Calculated properties

We ran r2SCAN+U on monoclinic Lu15Cu16WO48 (Cm) and found that its volume is 10.8 Å³/atom. When orthorhombic BaW2O6 (Cmcm) is calculated with HSE, the magnetic moment is 0.10 Bohr magnetons per atom. When tetragonal LiHfGe (I4/mmm) is calculated with r²SCAN, the magnetic moment is 0.00 Bohr magnetons per atom. When triclinic Co13Pd2 (P-1) is calculated with r2SCAN, harmonic, the r2SCAN frequency of the lowest optical mode at Γ (negative values denote imaginary frequencies) is 65 1/cm, the r2SCAN maximum zone-center phonon frequency without the nonanalytic correction is 292 1/cm, the r2SCAN minimum phonon frequency ω_min over cell-doubling modes (< 0 if imaginary) is 44 1/cm, the phonon ω_min (r2SCAN, negative if imaginary, else 0) is 0 1/cm, the maximum phonon frequency (r2SCAN) is 304 1/cm and the average phonon frequency (r2SCAN) is 190 1/cm. We ran r²SCAN on a dilute In solute in A15 Nb3Si (Pm-3n) and found that its indium heat of solution is -0.46 eV, its ΔH_sol(In) at saturation is -0.12 eV and its In solute misfit volume ΔV is 9.0 Å^3. We ran HSE on triclinic Ag2HgGeSeS3 (P1) and found that its computed energy gap is 1.58 eV. We ran r²SCAN on tetragonal CrPt8 (I4/mmm) and found that its elongation of the Wulff shape is 1.08, its flatness of the crystal's equilibrium form is 1, its fractional area of the dominant set of symmetry-equivalent faces on the Wulff polyhedron is 57.6 %, its Wulff-averaged surface energy is 1.84 J/m2, its formation energy E_f of 5 nm NPs is 0.053 eV atom⁻¹ and its sphericity Ψ of the equilibrium particle shape is 0.93. We ran RPBE on cubic Fe2TiAl(100) (Fm-3m) and found that its E_ads(H) from RPBE is -0.49 eV, its ΔE_CH3* (RPBE) is 0.54 eV and its RPBE adsorption energy difference ΔE_H − ΔE_CH3 is -1.04 eV. When tetragonal FeZn (P4/mmm) is calculated with r²SCAN, the magnetic moment is 1.26 Bohr magnetons per atom. When α-NbO2(100) (I4_1/a) is calculated with band alignment (HSE06, as a correction to r2SCAN+rVV10), the HSE06 driving force for photocatalytic H₂ evolution at pH 7 is 0.47 eV, the band-edge overpotential for oxygen evolution χ(O₂) at pH 7 (HSE06) is -0.19 eV and the HSE06 limiting driving force for water splitting at pH 7 on the most stable surface is -0.19 eV. When the (110) surface of Ga2SiTe (I-42d) is calculated with r²SCAN, the ionisation energy is 4.97 eV. We ran r2SCAN+rVV10 on monoclinic CuCdAlTe3 (Cm) and found that its volumetric mass density is 5.52 g/cm³, its decomposition energy ΔEd (compound minus competing phases) is 16 meV per atom and its cohesive energy is 3.19 eV atom⁻¹. When Cu at an interstitial site in orthorhombic ordered Cd0.6Zn0.4Te0.2Se0.8 (Imm2) is calculated with r2SCAN+rVV10 (remark: may include the filling of a band), the E_bind (single Cu interstitial) is -2.02 eV. We ran r²SCAN on tetragonal Ta4CoGe (P4/mcc) and found that its volume is 16.1 Å³/atom. We ran a hydrogen-like model (on r2SCAN's band mass) on Al replacing Si in 2H-SiC (remark: a hydrogen-like estimate) and found that its acceptor level above the VBM is 0.16 eV and its trap depth of the deepest defect level, relative to the nearest band edge is 0.16 eV. We ran the study of a defect (r2SCAN+rVV10, against HSE06's band edges) on Ni at an interstitial site in orthorhombic Ag2GeTe2S (Cmc2_1) and found that its ΔHf of the defect at EF = E_VBM + Eg/2 in its most favorable growth limit is 1.42 eV and its midgap interstitial formation energy E_form relative to the elemental phase is 0.69 eV. When tetragonal La6Co13Bi (I4/mcm) is calculated with r²SCAN, the magnetic moment is 1.01 Bohr magnetons per atom. When tetragonal Sr16Cr7TiSb8O48 (I4/m) is calculated with r2SCAN+U (remark: the magnetic order is undecided), the magnetic moment is 0.28 Bohr magnetons per atom. When tetragonal Ag2MgSiTe4 (I-4) is calculated with r²SCAN, the G is 14 GPa and the E is 38 GPa. We ran r²SCAN on Ir in dilute solid solution in trigonal Zr6CN (P-31c) and found that its iridium heat of solution is -1.19 eV, its ΔH_sol(Ir) at saturation is 1.10 eV and its Ir solute misfit volume ΔV is 13.5 Å^3. When berndtite (SnS2) (P-3m1) is calculated with G0W0 from r2SCAN (with r2SCAN's spin-orbit coupling added), the computed smallest direct gap from G0W0 with spin-orbit coupling is 2.85 eV and the computed ΔEg (direct minus fundamental, SOC-corrected G0W0) is 0.55 eV. We ran r2SCAN+rVV10, without spin-orbit coupling, over all directions on orthorhombic NaTlS3 (Cmc2_1) and found that its effective mass of electrons is 0.65 m_e. When monoclinic Hg8Bi (C2/m) is calculated with r2SCAN+rVV10, the magnetic moment is 0.00 Bohr magnetons per atom. When NaSCN (Pnma) is calculated with HSE, the computed energy gap is 5.34 eV.